Formula & Space group & Functional & Remark & Result \\
\hline
Pt4Zn3Al & I4/mmm & HSE06 hybrid DFT & without LO-TO splitting & highest zone-center phonon frequency 305 cm-1 \\
IrAg7 & Fm-3m & r2SCAN meta-GGA & without LO-TO splitting & highest zone-center phonon frequency 184 cm-1 \\
BaCaGe2O6 & Fm-3m & MACE-MPA-0 (machine-learned potential) & - & shear modulus (Hill average) 112.4 GPa; Young's modulus (Hill average) 275.5 GPa; elastic constant C11 265.9 GPa; elastic constant C12 118.2 GPa; elastic constant C44 148.9 GPa; Poisson's ratio (Hill average) 0.226 \\
Ga4N2AsSb & P3m1 & r2SCAN meta-GGA & - & volume 17.6 Å³/atom \\
W3MoN4 & Pm & GGA-PBEsol & - & volume 11.5 Å³/atom \\
YInTe2 & R-3m & SOGGA & - & bulk modulus 33 GPa \\
Ca2Ni3 & P-3m1 & GGA-PBEsol & - & formation energy -0.12 eV/atom \\
CaSnO2S & P4mm & r2SCAN meta-GGA & - & formation energy -2.11 eV/atom \\